Simulation summary

ZrO2 (space group Pca21), interstitial Mn, with the pure elements as reservoirs; r²SCAN with HSE06 band edges (remark: a lower state may be missing; not checked against measurements); formation energy with the Fermi level at midgap: 2.13 eV; energetically most favorable charge state, Fermi level halfway between VBM and CBM: 2 e
wurtzite BeO, N_O defect, Δμi = 0 for all elements, relative to the elemental phases; rev-vdW-DF2 with HSE06 band edges (remark: not checked against measurements); formation energy with the Fermi level at midgap: 4.33 eV; energetically most favorable charge state, Fermi level halfway between VBM and CBM: -1 e
3C-SiC, W_i defect, Δμi = 0 for all elements, relative to the elemental phases; DFT-HSE06 (remark: a lower state may be missing; a hybrid suits this metal reservoir poorly; not checked against measurements); formation energy with the Fermi level at midgap: 10.00 eV; energetically most favorable charge state, Fermi level halfway between VBM and CBM: 1 e; formation energy (charge +4, Fermi level at VBM): 6.87 eV; formation energy (charge +3, Fermi level at VBM): 7.17 eV; formation energy (charge +2, Fermi level at VBM): 7.83 eV; formation energy (charge +1, Fermi level at VBM): 8.89 eV
rutile TiO2, Cu_Ti defect, Δμi = 0 for all elements, relative to the elemental phases; DFT-HSE06 (remark: a hybrid suits this metal reservoir poorly; not checked against measurements); formation energy with the Fermi level at midgap: 8.38 eV; energetically most favorable charge state, Fermi level halfway between VBM and CBM: -2 e; formation energy (charge -1, Fermi level at VBM): 10.84 eV; formation energy (charge -2, Fermi level at VBM): 11.78 eV; formation energy (charge -3, Fermi level at VBM): 14.71 eV
Si-I, Pb_Si defect, Δμi = 0 for all elements, relative to the elemental phases; r²SCAN with HSE06 band edges (remark: not checked against measurements); formation energy with the Fermi level at midgap: 1.40 eV; energetically most favorable charge state, Fermi level halfway between VBM and CBM: 0.00 e
cubic BAs (space group F-43m), H_i defect, Δμi = 0 for all elements, relative to the elemental phases; r²SCAN with HSE06 band edges (remark: not checked against measurements); formation energy with the Fermi level at midgap: 2.36 eV; energetically most favorable charge state, Fermi level halfway between VBM and CBM: 0.00 e
alpha-MoTe2, Sb_Te defect, Δμi = 0 for all elements, relative to the elemental phases; r²SCAN+rVV10 with HSE06 band edges (remark: not checked against measurements); formation energy with the Fermi level at midgap: 1.01 eV; energetically most favorable charge state, Fermi level halfway between VBM and CBM: -1 e
alpha-GeTe (space group R3m), interstitial As, with the pure elements as reservoirs; rev-vdW-DF2 with HSE06 band edges (remark: a lower state may be missing; not checked against measurements); formation energy with the Fermi level at midgap: 1.89 eV; energetically most favorable charge state, Fermi level halfway between VBM and CBM: -1 e